First-principles data

## ordered GaTe0.75S0.25 (P-3m1), cadmium-for-gallium substitution (site 2 of 4), substituted fraction x = 1/24
SevenNet-l3i5 (machine-learned potential) results
remark: doubtful: it includes the strain energy of another functional's geometry
energy of substitution: 0.68 eV